At the HSE06-D3(BJ)//r2SCAN+rVV10 level, the reaction O-H* + Ru(tmm)(CO)3 → O-Ru(CO)3(tmm·H)* (Ru(tmm)(CO)3 = tricarbonyl(trimethylenemethane)ruthenium) at a full inhibitor layer of pivalic acid (bound by tBuCOOH + OH* → C5H9O2* + H2O; 0.7 per nm²) on methylated amorphous SiO2 with 2.8 Si-CH3/nm² and 1.4 OH/nm² (model of SiOCH) (lateral cell area: 1.45 nm²) (remark: not checked against measurements; one patch of a glass that a learned potential made; the slab may have a lower form) shows a transition-state energy (relative to the separated reactants) of 0.95 eV, an activation barrier (from the adsorbed state) of 1.58 eV, a shift of the transition-state energy by the inhibitor (inhibited less uninhibited surface, each at its best site) of 0.51 eV and a reaction energy (from the separated reactants to the adsorbed products) of -0.09 eV.